Calculated properties

We ran DFT (r2SCAN) on PaRh2B2C (I4/mmm) and found that its magnetic moment is 0.11 μB/atom.

When HfVSi (P4/nmm) is calculated with DFT (r2SCAN), the magnetic moment is 0.00 μB/atom.